According to DFT-HSE06, NaBaLaWO6 in Pc has a net spin moment of 0.00 μ_B/atom.

At the r²SCAN+rVV10 level, the (11-20) surface of AsS$_3$ in No. 150 shows a surface energy γ of 0.12 J/m2.

At the r²SCAN+rVV10 level, CsKAu$_2$ in No. 59 shows a compression modulus of 19 GPa.

According to r²SCANh, OsIrSiP$_7$ in No. 7 has a net spin moment of 0.00 μ_B/atom.

At the DFT-HSE06 level, WO$_3$ in No. 164 shows a calculated E$_g$ (direct) of 3.66 eV. As measured, WO3 (P21/c) has a smallest direct gap of 3.5 eV (direct optical gap, photoelectrochemical).

According to r²SCAN+rVV10, CaCdPd$_2$Sn$_4$O$_{12}$ in No. 47 has a compression modulus of 183 GPa.

According to DFT-r2SCAN, Au$_2$Ge$_5$ in No. 51 has an average volume per atom of 21.5 A^3/atom.

According to DFT-r2SCAN, NaBiCd$_4$O$_4$(BO$_3$)$_2$ in No. 62 has an average volume per atom of 12.5 A^3/atom.